DFT results

Formula  Symmetry  System  Functional  Remark  Result
tantalum arsenide TaAs  I41md  freestanding 0.43-nm-diameter nanowire oriented along the [110] direction, 4 atoms per repeat, as Ta2As2  RPBE on rescaled r²SCAN geometries  not checked against measurements  excess energy over the bulk crystal (0 K) 1.500 eV/atom; excess energy per nominal surface area (0 K) 1.45 J/m²
wurtzite AlN with In on 8.33% of the cation sites  -  (0001) film at -1% biaxial strain, one quasi-random Al44In4N48 cell  DFT (r2SCAN)  the same calculation in r2SCAN+rVV10 missed its lab check  optical permittivity perpendicular to c 4.34; optical permittivity along c 4.56
SiCl2 adsorbate on the clean (110) surface of tungsten  -  coverage 0.88 per nm², intact  rev-vdW-DF2  the same calculation in r2SCAN+rVV10 missed its lab check; at best metastable, as a reacted form is lower in r2SCAN+rVV10  adsorption energy (negative if bound) -3.08 eV
gas-phase dissociative ionization e⁻ + AlCl2(NMe3) → AlCl(NMe3) + Cl⁺ + 2 e⁻  -  -  ωB97M-V//ωB97X-D3(BJ)  not checked against measurements  thermochemical threshold energy at 0 K 16.60 eV
the 180° domain wall on (010) in polar orthorhombic (Pca21) ZrO2  -  with the tetragonal pattern reversed and the polar layers in register, which is locally Pbca, at -3% biaxial strain across the polar axis  HSE06 on r²SCAN+rVV10 geometries  not checked against measurements  wall energy -62.1 mJ/m²; barrier for the whole wall to move one step (with oxygen crossing the cation plane) 175.9 mJ/m²
amorphous Al2O3 film surface with an areal OH density of 7.2/nm²  -  Mo(C6H6)2 adsorbed on a full inhibitor layer of bis(dimethylamino)dimethylsilane (bound by SiMe2(NMe2)2 + H* → SiC4H12N* + C2H7N; 1.8 per nm²), 1.11 nm² cell  optB88-vdW//r²SCAN+rVV10  not checked against measurements; a structure isn't fully relaxed; one patch of a glass that a learned potential made; the slab has a lower form  molecular adsorption energy (negative if bound) -0.81 eV
the gas-phase reaction Zn(iPr)Cl → ZnCl + iPr  -  -  ωB97M(2)//PBE0-D3(BJ)  the same calculation in ωB97M-V missed its lab check  bond dissociation enthalpy at 298 K 276.5 kJ/mol
e + ZrCl4(C2H4) → Cl + ZrCl3(C2H4)+ + 2e (dissociative ionization, gas phase)  -  -  r²SCAN-D4//ωB97X-D3(BJ)  not checked against measurements  thermochemical threshold energy at 0 K 11.19 eV
OH on Te's site in free-standing monolayer 2H-MoTe2  -  -  hybrid DFT (HSE06)  the same atoms are lower as another defect; such values missed their lab check  transition level above valence band (+1/0) 0.85 eV; transition level below conduction band (+1/0) 0.72 eV; transition level relative to the vacuum level (+1/0) -4.37 eV; transition level above valence band (0/-1) 1.37 eV; transition level below conduction band (0/-1) 0.20 eV; transition level relative to the vacuum level (0/-1) -3.85 eV
Cr single atom on defective free-standing 1H-MoS2 monolayer with a four-atom vacancy (1 Mo + 3 neighbouring S) cut from the upper side  -  where it lands from below  r²SCAN+rVV10  this method missed its lab check  height above the sheet's mid-plane -0.37 Å
O at an interstitial site in amorphous In-Zn oxide (In:Zn = 1:5 at. ratio)  -  at a site where it rests at charge 0 as a peroxide ion, with O bonded to In at 2.16 Å, In at 2.21 Å, and O bonded to Zn at 1.97 Å, Zn at 2.00 Å  HSE06 (relaxed in HSE06)  a learned potential made the glass; not checked against measurements, and a related check on crystals missed; one site in one model; a lower form of another sort isn't counted  effective correlation energy U -0.66 eV
bare RuAl(110)  -  O atom (in Cl2MoO2; bonded to Mo, and to Al and 2 Ru of the surface) of reacted MoO2Cl2 (split into Cl2MoO (on Al and Ru) and O (on Al and Ru)), coverage 1.00 per nm²  RPBE ΔSCF on r²SCAN+rVV10 geometries  not checked against measurements; other products may be lower  core-level O 1s binding-energy shift (relative to O bonded to Mo in gaseous MoO2Cl2, after adding the adsorbate-free surface's work function) -3.53 eV